First-principles data

tetragonal CaIr₂In₇ in I4/mmm by MACE-MPA-0 (machine-learned potential) → ΔE_f -0.26 eV per atom
MgYAl in P-62m by r2SCAN+SOC → ΔE_f -0.38 eV per atom
In3AlAs2Sb2 in P3m1 by PET-MAD-S 1.6 (machine-learned potential) → ΔE_f -0.29 eV per atom
tetragonal V₄Ru₄Ni₅ in I4/m by DFT-r2SCAN → ΔE_f -0.15 eV per atom
orthorhombic Au₃SnBiSb in Cmcm by AM05 (remark: doubtful: it includes the strain energy of another functional's geometry) → ΔE_f -0.06 eV per atom
WO2 in Fm-3m by DFT-PBEsol → ΔE_f -1.49 eV per atom; vs lab value: WO2 (P21/c): formation enthalpy = -589.5 kJ/mol (298.15 K)
trigonal Mg₄Rh₂Ag₃ in P3̄m1 by DFT (LDA) (remark: doubtful: it includes the strain energy of another functional's geometry) → ΔE_f -0.31 eV per atom
tetragonal silver aluminum diselenide in P4₂/m by DFT-HSE06 → ΔE_f -0.73 eV per atom